First-principles data

Pt2In3 [P-3m1], (10-10) surface, 11.8 Å film | LDA | calculated bandgap 0.00 eV
tetragonal Au5Ag4(1 0 0) surface [I4/mmm], 8.6 Å thin film | r2SCAN | calculated bandgap 0.00 eV
rhombohedral In5Bi(10-10) surface [R32], 6.6 Å thin film | r²SCAN+SOC | calculated bandgap 0.00 eV
monoclinic ordered Cd0.4Zn0.6Se0.4Te0.6(0 1 0) surface [Cm], 6.4 Å thin film | N12-SX | calculated bandgap 2.50 eV
orthorhombic CrRh(1 0 0) surface [Cmmm], 11.4 Å thin film | vdW-DF-C09 | calculated bandgap 0.00 eV
tetragonal BaGa2Ge2(1 0 0) surface [I4/mmm], 17.8 Å thin film | HSE12s | calculated bandgap 0.00 eV
tetragonal FeAgO4 [I41/a] | PBEsol+DMFT | calculated bandgap 0.00 eV
trigonal BaMgZn2Ga2(11-20) surface [P-3m1], 8.8 Å thin film | HSE06 | calculated bandgap 0.00 eV